First-principles data

formula & symmetry & case & functional & remark & result \\
\hline
BaMnO8S2 & R-3, no. 148 & neutral copper interstitial, 36-atom cell & DFT (PBEsol) & - & net spin moment of the cell 14 μB; largest spin moment on one atom 4.287 μB \\
AgRh2Sc3(110) surface & P4/mmm, no. 123 & 9.0 Å film & hybrid DFT (HSE06) & doubtful: it includes the strain energy of another functional's geometry & surface energy 1.44 J/m2 \\
Co2MnTa(110) surface & Fm-3m, no. 225 & 6.2 Å film & hybrid DFT (HSE06) & - & density of states within about 0.2 eV of the Fermi level 0.408 states/eV per atom; spin polarisation near the Fermi level 46.12 %; largest spin moment on one atom 4.183 μB \\
TaZn4Zr5(110) surface & P4/mmm, no. 123 & 7.1 Å film & BEEF-vdW & - & work function 4.19 eV \\
Mo2N4TiV & P3m1, no. 156 & tin incorporated on the vanadium sublattice, 1 in 4 & mBEEF & doubtful: it includes the strain energy of another functional's geometry & substitution energy 5.52 eV \\
Ni3Si & Pm-3m & Re substituting for Si, 12.5% Re & DFT (PBEsol) & - & density of states within about 0.4 eV of the Fermi level 0.642 states/eV per atom \\
CaS2C2O6F6 & R-3 & - & mBEEF & doubtful: it includes the strain energy of another functional's geometry & formation energy -1.94 eV/atom \\
Rb3K3Cd6AsP5 & P31m & - & DFT (PBEsol) & doubtful: the gap is so narrow that the bands may be inverted & electron effective mass 0.03 m_e \\
CuHf6Te2 & P-62m, no. 189 & - & hybrid DFT (HSE06) & - & calculated band gap 0.00 eV \\
PtSSe & Cm, no. 8 & - & r2SCAN+D3(BJ) & - & shear modulus (Hill average) 32.65 GPa; Young's modulus (Hill average) 79.57 GPa; Poisson's ratio (Hill average) 0.219 \\
Ti3Ge & Pm-3n & Zn substituting for Ge, 1 in 8 & hybrid DFT (HSE06) & - & density of states within about 0.4 eV of the Fermi level 0.994 states/eV per atom \\
RuCo8S8 & I4/mmm & Cl substituting for S (4-fold site), 1 in 16 & mBEEF & doubtful: it includes the strain energy of another functional's geometry & substitution energy 1.18 eV \\
MgTiNi & P4/nmm & neutral Ni-on-Ti antisite, 24-atom cell & DFT (r2SCAN) & - & mean outward shift of the defect site's first shell of neighbours -0.043 Å; largest shift of a host atom 0.144 Å \\
B4InSb5(100) surface & Imm2, no. 44 & 3.7 Å film & hybrid DFT (HSE06) & doubtful: this k-mesh is coarse for a metal & electron affinity 3.77 eV \\
CCl2Eu2N2(100) surface & C2/m, no. 12 & 9.4 Å film & DFT (r2SCAN) & - & surface energy 0.78 J/m2 \\
ordered Sn0.0625Si0.4375Ge0.5 & Amm2, no. 38 & neutral missing germanium atom (site 3 of 4), 32-atom cell & LAK & - & calculated gap between filled and empty levels 0.000 eV \\